Computed values

r2SCAN+rVV10 run on parallel-aligned BN homobilayer undergoing in-plane interlayer translation from Ab Bc to Ab Ca registry, εxx = εyy = +1%, atomic planes listed from the bottom, A/B/C for anions and a/b/c for cations (remark: not checked against measurements) finished: in-plane lattice constant held at that of the equally strained single layer = 2.523 Å, electrostatic potential step change (top − bottom, in vacuum) = -242.0 mV, half the magnitude of the change in 2D out-of-plane polarization on switching = 1.071 pC/m, binding energy per area between adjacent layers = 19.49 meV/Å², energy barrier to lateral sliding of the layers = 4.72 meV per unit cell, barrier height per unit area along the sliding path = 0.856 meV/Å²
DFT-HSE06 run on Hf-Pd-Ga compound HfPdGa [P-62c, #190], r2SCAN-optimized geometry finished: average Fermi velocity = 3.14 ×10⁵ m/s
r2SCAN+rVV10 run on H-covered Si(001)-2×1, band of the antisymmetric stretch of H bonded to two Si (one mode per cell) at the reacting site after the step H* + H* → H2(g) (with both atoms from the first of two neighbouring top atoms that aren't dimerised (SiH-H and SiH-H); each site atom also has an outer H), 2.4 nm² cell (remark: the product may have lower forms) finished: harmonic normal-mode frequency = 1585 1/cm, ω_harm (D in place of H) = 1127 1/cm
r2SCAN+rVV10 run on amorphous Ta2O5 with 4.7 OH per 100 Å² of surface, reaction O-H* + Mo(NtBu)2(NMe2)2 → O-Mo(NtBu)(NHtBu)(NMe2)2* (Mo(NtBu)2(NMe2)2 = bis(tert-butylimido)bis(dimethylamido)molybdenum), 1.27 nm² supercell (remark: crowded by its periodic images; one patch of a glass that a learned potential made; the slab has a lower form) finished: H–N separation at the saddle point for the bond that forms = 1.41 Å, Mo–O separation at the saddle point for the bond that forms = 3.29 Å, dTS(O–H) of the bond cleaved in the reaction = 1.11 Å, lower bound on the magnitude of the imaginary vibrational frequency at the transition state = 112 1/cm
DFT-r2SCAN run on self-trapped holes (a peroxide at charge +2) in amorphous In-Ga-Zn oxide (In:Ga:Zn = 10:1:1), on atoms within a few Å of an O site at the top of the valence band, originally bonded to In at 2.04 Å, In at 2.06 Å, In at 2.11 Å (remark: a learned potential made the glass; not checked against measurements, and a related check on crystals missed; a single hole may be bound too weakly; one site in one model; the holes would rather be in the valence band) finished: (+/0) charge transition level below the CBM = 1.09 eV, (+/0) charge transition level above the VBM = -0.05 eV
DFT-r2SCAN run on amorphous In-Ga-Zn oxide (In:Ga:Zn = 2:1:1), In atom (bonded to 6 O; 2.56 Å from the defect) at interstitial H (charge +1; as a hydroxyl; nearest metals Ga at 2.4 Å, In at 2.5 Å, Zn at 2.6 Å, In at 2.6 Å and Zn at 3.0 Å) (remark: such values missed their lab check, which had only other elements; a learned potential made the glass; the sign means little, as η is near 1) finished: ¹¹⁵In quadrupole coupling C_Q (eQV_zz/h) = 178 MHz, EFG asymmetry parameter η = 0.94
DFT-r2SCAN run on InGaZnO4 quenched into the amorphous state at 270 K ps⁻¹, O atom (bonded to 1 In, 2 Ga and 1 Zn; 3.40 Å from the defect) at interstitial H (charge -1; as H on metal; nearest metals Ga at 1.7 Å, Zn at 1.8 Å, Zn at 2.6 Å, In at 3.0 Å and Ga at 3.1 Å) (remark: not checked against measurements; a learned potential made the glass; usually not the lowest form at this charge; without the cell's charged background, about 0.2 eV higher per unit of positive charge; with the core hole its sign may differ) finished: ΔEB(O 1s, initial state) with respect to the pristine-film O average = 0.60 eV, initial-state chemical shift of the O 1s XPS binding energy from the same atom's defect-free value = 0.03 eV
detailed balance with unit sticking on optB88-vdW//rev-vdW-DF2 run on CH3 adsorbed on the W(110) surface (remark: the same calculation in rev-vdW-DF2 missed its lab check on binding energies) finished: log10(k_des/s⁻¹) at 200 °C = -10.0, log10(k_des/s⁻¹) at 300 °C = -5.3, log10(k_des/s⁻¹) at 400 °C = -2.1
RPBE ΔSCF on r2SCAN+rVV10 geometries run on bare Ir(111), N atom (in C2H6N; bonded to 2 C, and to 2 Ir of the surface) of the adsorbed product of the step SiMe3* → SiMe2* + Me* (earlier: SiMe3(NMe2) dissociates at its bond to NMe2), coverage 0.98 per nm² (remark: its lab check passed, but had no case like this; the product may have lower forms) finished: EB(N 1s) (EF = 0, calibrated to one experimental line) = 398.75 eV
detailed balance with unit sticking on r2SCAN+rVV10//rev-vdW-DF2 run on Al(CH3CH(CH2)CH3)Cl2 adsorbed on Al/Sc-terminated Al3Sc(111) (remark: the same calculation in rev-vdW-DF2 missed its lab check on binding energies) finished: log10(k_des/s⁻¹) at 200 °C = -2.6, log10(k_des/s⁻¹) at 300 °C = 0.9, log10(k_des/s⁻¹) at 400 °C = 3.4
transition-state theory on RPBE//r2SCAN+rVV10 run on amorphous SiO2 with 4.1 OH per nm², reaction O-H* + O-Si(OEt)3* → (O)2Si(OEt)2* + EtOH (later ligand exchange; following O-H* + Si(OEt)4 → O-Si(OEt)3* + EtOH; the grafted Si is bonded to one O of the surface), 1.45 nm² cell (remark: r2SCAN+rVV10 missed its lab check on barriers; one patch of a glass that a learned potential made) finished: common logarithm of the reaction rate constant over the barrier (s⁻¹) at T = 100 °C = -7.5, common logarithm of the reaction rate constant over the barrier (s⁻¹) at T = 200 °C = -3.4, common logarithm of the reaction rate constant over the barrier (s⁻¹) at T = 300 °C = -0.8, common logarithm of the reaction rate constant over the barrier (s⁻¹) at T = 400 °C = 1.0
ωB97X-D3(BJ) run on gaseous AlCpMe2⁻, doublet, rearranged, anion of: (cyclopentadienyl)dimethylaluminium (remark: the ion is at best metastable) finished: Al Hirshfeld charge = 0.16 e, unpaired spin population on aluminum from Hirshfeld analysis = 0.71
r2SCAN+rVV10//rev-vdW-DF2 run on formation of TaBr* and an adsorbed nitrogen atom from TaNBr* on nitrogen-terminated ε-TaN(10-11) (remark: this method puts whole depositions too far uphill) finished: energy of reaction with all species adsorbed separately = 1.03 eV
PBEsol (partly with r2SCAN force constants) + T-matrix and Boltzmann transport run on wurtzite GaN, Zn interstitial (Zn_i), direction-averaged, q = +2, n_def = 1e20 cm⁻³, carrier-phonon scattering not included (remark: the same calculation in r2SCAN missed its lab check on dopants that give free carriers; the defect's scattering is probably a little low) finished: reduction in lattice thermal conductivity at room temperature = 58 %, extra thermal resistivity at room temperature = 6.2 m K/kW
r2SCAN+rVV10//rev-vdW-DF2 run on reaction HCl* + O* → OH* + Cl* on Ni/Si-terminated NiSi(111) precovered with 10.4 O per nm², surface cell area 1.16 nm² (remark: not checked against measurements; the surface itself rearranges; the layer rearranges into a lower form than its reference; an adsorbed state may be short-lived; the layer has a lower arrangement that the search missed; the search may have missed a lower arrangement of the layer; may include a further rebuilding of the surface) finished: energy of reaction with all species adsorbed separately = -0.74 eV
rev-vdW-DF2 run on surface decomposition of AlClF2* to AlF2* + Cl* on the Al termination of RuAl(100) (remark: this method puts whole depositions too far uphill) finished: energy of reaction with all species adsorbed separately = 0.58 eV
transition-state theory on rev-vdW-DF2//r2SCAN+rVV10 run on bare Cu(111), reaction HfCp(NMe2)3 → C11H22HfN3* + H* (by C-H scission; HfCp(NMe2)3 = (cyclopentadienyl)tris(dimethylamido)hafnium) at a full inhibitor layer of CF3COOH (bound by CF3COOH → C2O2F3* + ½ H2; 6.1 per nm²), less one molecule per cell,, 1.48 nm² cell, gas at 10 Pa (remark: not checked against measurements; a product has no bond to the surface, and might desorb; an unconfirmed saddle; assumes that the H is carried off; the adsorbed precursor is ionized, so this holds only at about one per cell; the inhibitors move aside, over an unknown barrier; with estimated vibrations) finished: log10 of the site-normalized net reaction rate in s⁻¹ at 150 °C, with competing channels neglected = -3.9, log10 of the site-normalized net reaction rate in s⁻¹ at 250 °C, with competing channels neglected = -3.7, log10 of the site-normalized net reaction rate in s⁻¹ at 350 °C, with competing channels neglected = -3.5
PBEsol ΔSCF on r2SCAN+rVV10 geometries run on ZrO2(-111) (monoclinic, clean surface), C atom (in C3H8N; bonded to 3 H and N) of the adsorbed product of the step Hf(NEtMe)4 → Hf(NEtMe)3* + NEtMe*, adsorbate coverage of 0.75 per nm² (remark: its lab check passed, but had no case like this; the product may have lower forms) finished: C 1s binding energy (referenced to the vacuum level of the adsorbate-free surface, calibrated to one measured line) = 290.07 eV
CCSD(T)//ωB97X-D3(BJ) run on ligand redistribution CuI(g) + Zn(C2H5)2(g) → Cu(C2H5)(g) + Zn(C2H5)I(g) (remark: not checked against measurements) finished: ΔrH(298 K) = 4.6 kJ mol⁻¹
RPBE on r2SCAN+rVV10 geometries run on orthorhombic (Pca2_1) HfO2(001) ferroelectric capacitor with Mo-terminated MoN(0001) electrodes at zero bias, single-domain slab with 8 cation planes, MoN in the NiAs structure strained to fit it, atomically abrupt interfaces, polarization measured from the cubic fluorite structure (remark: the same calculation in r2SCAN+rVV10 missed its lab check; the electrode is strained by up to 5.7%; includes any change in the interface's bonding) finished: change in electron Schottky barrier height on polarization reversal (P away from minus toward the electrode) = -0.43 eV
ωB97X-D3(BJ) run on gaseous AlMe3(AsH3)⁻, doublet, in loosely held pieces, anion of: (arsine)trimethylaluminium finished: Al Hirshfeld charge = 0.35 e, unpaired spin population on aluminum from Hirshfeld analysis = 0.09
RPBE//rev-vdW-DF2 run on the reaction Al(CH3CH(CH3)O)(C2H5)2* → Al(CH3CH(CH3)O)(C2H5)* + C2H5* on Al-terminated γ-TiAl(110) (remark: this method puts whole depositions too far uphill) finished: energy of reaction with all species adsorbed separately = -0.27 eV
a collision-limit estimate on r2SCAN-D4//PBE0-D3(BJ) run on the gas-phase reaction Ga(allyl)Cl2 → GaCl2 + allyl (remark: not checked against measurements) finished: log10 of the upper limit to the high-pressure-limit rate constant (s⁻¹) at 200 °C = -5.4, log10 of the upper limit to the high-pressure-limit rate constant (s⁻¹) at 300 °C = -1.2, log10 of the upper limit to the high-pressure-limit rate constant (s⁻¹) at 400 °C = 1.7
HSE06 on r2SCAN+rVV10 geometries run on wurtzite ZnO containing 75 at.% magnesium relative to total cations, cell and ions relaxed to zero stress, single Mg36Zn12O48 SQS cell (remark: this method missed its lab check) finished: calculated energy band gap (counting any defect levels) = 4.3 eV